Al<sub>2</sub>Co<sub>3</sub>Rh<sub>3</sub> [Pm, no. 6] | PBEsol | cell parameter a 5.048 angstrom | lattice constant b 3.948 angstrom | c-axis length 5.103 angstrom | ρ 9.053 g/cm^3 | mean nearest-neighbor separation 2.445 angstrom | mean Rh–neighbor distance (13 nearest neighbors) 2.658 angstrom
NiTiSi<sub>2</sub>, (100) thin film, about 11 Å thick (on the ordered crystal's own axes), with Hf for the outermost Ti | r2SCAN | D(E) averaged from about 0.2 eV below to about 0.2 eV above E<sub>F</sub> 0.630 states/eV per atom